Calculated properties

trigonal SnTi<sub>7</sub>O (space group P3m1, No. 156); DFT-r2SCAN (remark: the crystal is unstable); energy liberated by reaction with solid Al 2.30 eV per Al atom
Hf3InB4 (space group P-6m2); DFT-r2SCAN (remark: the crystal is unstable); energy liberated by reaction with solid Al 0.55 eV per Al atom
Ti2Ni3Si (space group P63/mmc); DFT-r2SCAN (remark: the crystal is unstable); energy liberated by reaction with solid Al 1.33 eV per Al atom
La5P4Br (space group I4/m); r²SCAN+rVV10 (remark: the crystal is unstable); energy liberated by reaction with solid Al 0.72 eV per Al atom
trigonal VTaC (space group P3m1, No. 156); DFT-r2SCAN (remark: the crystal is unstable); energy liberated by reaction with solid Al 0.99 eV per Al atom